DFT results

| Compound | System | Functional | Remark | Result |
|---|---|---|---|---|
| amorphous Si3N4 with 4.3 NH2 and 4.3 NH per 100 Å² of surface | reaction N-H* + Ru(EtCp)2 → N-Ru(EtCp)* + EtCpH (Ru(EtCp)2 = bis(ethylcyclopentadienyl)ruthenium) at a full inhibitor layer of butanoic acid (bound by nPrCOOH + NH2* → C4H7O2* + NH3; 4.3 per nm²), less one molecule per cell,, slab cell with a surface area of 1.16 nm² | optB88-vdW//r2SCAN+rVV10 | not checked against measurements; an unconfirmed saddle; its edge-sharing tetrahedra may be unusually reactive; one patch of a glass that a learned potential made; the slab has a lower form | transition-state energy (relative to the separated reactants) 2.90 eV; activation barrier (from the adsorbed state) 3.91 eV; shift of the transition-state energy by the inhibitor (inhibited less uninhibited surface, each at its best site) 1.60 eV |
| the reaction Ru(Me-amd)2* → Ru(CH3NC(CH3)NCH2)(Me-amd)* + H* on Ru/Si-terminated CsCl-type RuSi(110) | Me-amd: N,N'-dimethylacetamidinate | harmonic transition-state theory on RPBE//rev-vdW-DF2 | the barrier may be far too high, as the path may not begin at the reactant's lowest pose | log10 of the forward rate constant in s⁻¹ (200 °C) 1.6; log10 of the forward rate constant in s⁻¹ (300 °C) 3.8; log10 of the forward rate constant in s⁻¹ (400 °C) 5.3; log10 of the backward rate constant in s⁻¹ (300 °C, per site at unit coverages) 6.7 |
| carbon–phosphorus neutral-atom pair in isolation | lowest-lying state found, measured from the free-atom dissociation limit | scalar-relativistic LDA | not checked against measurements | interaction energy (0.7 Å apart) 93.46 eV; interaction energy (0.8 Å apart) 59.38 eV; interaction energy (0.9 Å apart) 34.32 eV; interaction energy (1 Å apart) 17.21 eV; interaction energy (1.1 Å apart) 6.274 eV; interaction energy (1.2 Å apart) -0.332 eV |
| reaction Rh(hfac)(CO)2* + O* → Rh(hfac)(CO)* + CO2* on Rh(211) | hfac: hexafluoroacetylacetonate | harmonic transition-state theory on RPBE//rev-vdW-DF2 | the saddle is only one stage's, and another may be higher; DFT didn't follow the whole path | log10 of the forward rate constant in s⁻¹ (200 °C, per site at unit coverages) -6.2; log10 of the forward rate constant in s⁻¹ (300 °C, per site at unit coverages) -3.0; log10 of the forward rate constant in s⁻¹ (400 °C, per site at unit coverages) -0.8; log10 of the backward rate constant in s⁻¹ (300 °C, per site at unit coverages) 1.7 |